Calculated properties

- Al3GaO6 [Cm]: PET-OMAD-S (machine-learned potential) shear modulus (VRH average) 95.41 GPa, Hill Young's modulus EH 243.1 GPa, maximum zone-centre phonon frequency ω_max of the modelled cell 793.4 cm^-1, energy of mixing ΔE_mix (reference states: Ga2O3 and Al2O3, both in space group C2/m) 15.75 meV per atom, Poisson's ratio (Voigt–Reuss–Hill average) 0.274, vL (polycrystal) 8.548 km/s
- In3GaS3Se3 [R3]: LDA shear modulus (VRH average) 21.49 GPa, Hill Young's modulus EH 59.07 GPa, C11 120.9 GPa, C12 74.87 GPa, C13 51.38 GPa, C33 111.9 GPa
- GaSbO4 (gallium antimonate) [C2/m]: PBEsol shear modulus (VRH average) 55.25 GPa, Hill Young's modulus EH 148.7 GPa, Poisson's ratio (Voigt–Reuss–Hill average) 0.345, vL (polycrystal) 6.436 km/s, polycrystalline transverse sound velocity 3.129 km/s
- SrCuSeF [P4/nmm]: PBEsol shear modulus (VRH average) 30.13 GPa, Hill Young's modulus EH 78.71 GPa, C11 132.4 GPa, C12 31.71 GPa, C13 50.50 GPa